Calculated properties

* As4Te4SeS (P2/m): MACE-MPA-0+D3(BJ) (machine-learned potential) B0 25 GPa
* In4Al2N5Sb (P3m1): PET-MAD-S 1.6 (machine-learned potential) B0 117 GPa